DFT results

Compound; System; Functional; Remark; Result
an intermediate of the gas-phase reaction Hf(CH3O)(MeCp)2(CH3) + HOSiH2OSiH2OH → Hf(OSiH2OSiH2OH)(CH3O)(MeCp)2 + CH4; "singlet, whose only reacting bonds are the old H-O and the new H-C, off the path; path: direct proton transfer from the second OH; second reactant: a molecular model of a pair of neighbouring silanols; surface modeled: silica"; ωB97X-D3(BJ); -; "interatomic distance R(Hf-C) for the bond cleaved during the reaction 4.48 angstrom; Mayer bond order of the Hf–C bond broken in the reaction 0.02; H-O distance (shorter bond that the reaction breaks) 0.98 Å; H-O Mayer bond order (shorter bond that the reaction breaks) 0.87; H-O distance (longer bond that the reaction breaks) 2.69 Å; H-O Mayer bond order (longer bond that the reaction breaks) 0.00"
the transition state of the gas-phase reaction Hf(CH3)2Cp2 + cyclo[OSiH2OSiH2OSiH2OSiH2] → Hf(OSiH2OSiH2OSiH2OSiH2(cyclo[CHCHCHCHCH]))(CH3)2Cp; "singlet path; second reactant: a molecular model of a siloxane ring of four Si; surface modeled: silica"; ωB97X-D3(BJ); another of the model's groups binds in the highest saddle, which may lie too low; "breaking Hf–C bond length 2.61 angstrom; Mayer bond order (MBO) of the Hf–C bond being broken 0.60; breaking Si–O bond length 1.75 angstrom; Mayer bond order (MBO) of the Si–O bond being broken 0.77; bond-forming Hf···O distance 2.19 angstrom; forming-bond Hf-O Mayer BO 0.36"